Simulation summary

hybrid DFT (HSE06) run on Pt₂SSe₃, neutral platinum-on-selenium antisite (site 1 of 2) in a sheet, 24-atom supercell, elemental reference states finished: formation enthalpy = 1.9 eV
PBEsol+DMFT run on Co3Al2Si (P4/mmm) finished: largest screened d-shell local moment in the paramagnetic phase = 0.268 Bohr magnetons, largest instantaneous d-shell moment m_inst = 1.325 Bohr magnetons, effective mass enhancement = 1.530
DFT (r2SCAN) run on open-framework Si (Si24), substitutional sodium dopant (site 2 of 3), substituted fraction x = 1/36 finished: net spin magnetization integrated over the cell = 1 Bohr magnetons, largest local spin magnetic moment μ_spin = 0.238 Bohr magnetons
DFT (r2SCAN) run on Co₅Si (#123), (101) facet, d_slab = 7.4 Å finished: E_surf = 2.4 J m-2
TASK run on HfTaSi (#139), (001) facet, d_slab = 7.2 Å finished: N(E) within ~0.2 eV of EF = 0.486 states/eV per atom
AM05 run on TaIrCoAl (#99), neutral cobalt-on-tantalum antisite, 32-atom supercell, elemental reference states (remark: doubtful: it includes the strain energy of another functional's geometry) finished: formation enthalpy = 0.7 eV
DFT (r2SCAN) run on BaSr₂Zn₄ (#71), (100) facet, d_slab = 11.0 Å finished: mean nearest-neighbour distance = 2.933 Å, distance between the top and bottom atomic planes of the slab = 8.916 Å, shortest interatomic distance = 2.635 Å
hybrid DFT (HSE06) run on TiV₅, (110) slab, approx. thickness: 14 Å, orientation: {211} (parent cubic basis), substitution: Nb for outermost V finished: E_vac − EF = 3.5 eV